Q: What does r2SCAN+rVV10 give for SiBH glass (atomic ratio Si:B:H = 67:21:12, density 2.285 g/cm³) (remark: a learned potential made the glass)?
A: The harmonic heat capacity at 500 K is 0.986 J/(g K) and the harmonic heat capacity at 600 K is 1.03 J/(g K).

Task: estimate the r2SCAN+rVV10 result for amorphous Si80Y14Mg6 oxynitride with 50% N (remark: a learned potential made the glass).
Answer: harmonic heat capacity at 100 K 0.201 J/(g K), harmonic heat capacity at 150 K 0.336 J/(g K), harmonic heat capacity at 200 K 0.453 J/(g K), harmonic heat capacity at 250 K 0.553 J/(g K), harmonic heat capacity at 300 K 0.636 J/(g K) and harmonic heat capacity at 400 K 0.759 J/(g K)

Task: estimate the r2SCAN+rVV10 result for Sn0.69Ga0.31O1.84 glass (remark: a learned potential made the glass).
Answer: harmonic heat capacity at 500 K 0.473 J/(g K) and harmonic heat capacity at 600 K 0.490 J/(g K)

Q: What does r2SCAN+rVV10 give for Te0.63Ge0.25Sn0.12 glass (remark: a learned potential made the glass)?
A: The harmonic heat capacity at 100 K is 0.180 J/(g K), the harmonic heat capacity at 150 K is 0.200 J/(g K), the harmonic heat capacity at 200 K is 0.209 J/(g K), the harmonic heat capacity at 250 K is 0.213 J/(g K), the harmonic heat capacity at 300 K is 0.215 J/(g K) and the harmonic heat capacity at 400 K is 0.218 J/(g K).

Task: estimate the r2SCAN result for non-crystalline Fe0.63B0.14Co0.13Hf0.1 (remark: a learned potential made the glass).
Answer: harmonic heat capacity at 500 K 0.379 J/(g K) and harmonic heat capacity at 600 K 0.385 J/(g K)

Q: What does r2SCAN+rVV10 give for Zn0.29Sn0.28Zr0.22Al0.21O1.6 glass (remark: a learned potential made the glass)?
A: The harmonic heat capacity at 100 K is 0.188 J/(g K), the harmonic heat capacity at 150 K is 0.286 J/(g K), the harmonic heat capacity at 200 K is 0.364 J/(g K), the harmonic heat capacity at 250 K is 0.423 J/(g K), the harmonic heat capacity at 300 K is 0.467 J/(g K) and the harmonic heat capacity at 400 K is 0.524 J/(g K).

Task: estimate the r2SCAN+rVV10 result for hafnium aluminum oxynitride glass (Hf0.76Al0.24O0.752N0.752) (remark: a learned potential made the glass).
Answer: harmonic heat capacity at 500 K 0.334 J/(g K) and harmonic heat capacity at 600 K 0.346 J/(g K)

Q: What does r2SCAN+rVV10 give for SiNH glass (atomic ratio Si:N:H = 64:31:5, density 2.608 g/cm³) (remark: a learned potential made the glass)?
A: The harmonic heat capacity at 500 K is 0.920 J/(g K) and the harmonic heat capacity at 600 K is 0.968 J/(g K).